Computed values

hexagonal RhGe (P6_3mc) was studied in DFT-LDA, where its electronic density of states near the Fermi level (within about 0.4 eV) equals 0.554 states/eV per atom.
Within DFT (PBEsol), the neutral V_Ti defect (site 2 of 2) in orthorhombic ZrTiN2 (Cmmm) (32-atom cell) is found to have an electronic density of states near the Fermi level (within about 0.4 eV) of 0.343 states/eV per atom.
The neutral V_Fe defect (next to 8 Co and 6 Fe) in tetragonal Fe3Co2Ni (P4/mmm) (24-atom cell) was studied in DFT (PBEsol), where its electronic density of states near the Fermi level (within about 0.4 eV) equals 0.878 states/eV per atom, its spin polarization near the Fermi level equals -63.97 %, its net spin magnetic moment per cell equals 46.7 μB and its largest on-site spin moment equals 2.749 μB.
Within DFT-LDA, the C_N defect (site 2 of 2) in monoclinic TaNbN (Cm) (11.1% C) (remark: doubtful: the average over energy may be far from the value at the Fermi level itself, and can even change the other way) is found to have an electronic density of states near the Fermi level (within about 0.4 eV) of 0.371 states/eV per atom.
N substituting for O in AuInO2 (R-3m) (12.5% N) was studied in DFT-LDA, where its electronic density of states near the Fermi level (within about 0.4 eV) equals 0.372 states/eV per atom.
Within DFT (PBEsol), antiperovskite La3InN (Pm-3m) is found to have an electronic density of states near the Fermi level (within about 0.4 eV) of 0.564 states/eV per atom.
The (100) surface of orthorhombic PtPdSi2 (Pmn2_1) (7.1 Å film) was studied in DFT (PBE), where its electronic density of states near the Fermi level (within about 0.4 eV) equals 0.417 states/eV per atom.
Within r2SCAN meta-GGA, a neutral Al vacancy (next to 8 Al, 2 Ti and 2 W) in TiWAl6 (C2/m) (24-atom cell) is found to have an electronic density of states near the Fermi level (within about 0.4 eV) of 0.345 states/eV per atom.
MnCoNi6 (P4/mmm) was studied in r2SCAN meta-GGA, where its electronic density of states near the Fermi level (within about 0.4 eV) equals 0.735 states/eV per atom, its spin polarization near the Fermi level equals -59.31 % and its largest on-site spin moment equals 3.619 μB.
Ag substituting for Cu in Heusler LuCu2In (Fm-3m) (12.5% Ag) was studied in DFT (PBE), where its electronic density of states near the Fermi level (within about 0.4 eV) equals 0.365 states/eV per atom.
Sb substituting for Pb in Ag5Pb2O6 (P-31m) (1 in 4) was studied in r2SCAN meta-GGA, where its electronic density of states near the Fermi level (within about 0.4 eV) equals 0.066 states/eV per atom.
Within DFT (PBEsol), Ag4Pb2SiGeS8 (C2) is found to have an electronic density of states near the Fermi level (within about 0.4 eV) of 0.114 states/eV per atom.
orthorhombic NbMoN2 (Pmm2) was studied in DFT (PBEsol), where its electronic density of states near the Fermi level (within about 0.4 eV) equals 0.387 states/eV per atom, its polycrystalline shear modulus in the Voigt-Reuss-Hill approximation equals 208.6 GPa, its VRH-averaged elastic modulus E equals 524.0 GPa and its ν (Hill average) equals 0.256.
tetragonal Ba2ZrRuO6 (P4/mmm) was studied in r2SCAN meta-GGA, where its electronic density of states near the Fermi level (within about 0.4 eV) equals 0.201 states/eV per atom, its spin polarization near the Fermi level equals -74.51 % and its largest on-site spin moment equals 1.175 μB.
monoclinic Pt4SSe7 (Pm) was studied in rev-vdW-DF2, where its electronic density of states near the Fermi level (within about 0.4 eV) equals 0.289 states/eV per atom.
Within r2SCAN+D3(BJ), the Cl_S defect (next to 3 Zr) in trigonal ZrPtS2Se2 (P3m1) (1 in 8) is found to have an electronic density of states near the Fermi level (within about 0.4 eV) of 0.198 states/eV per atom.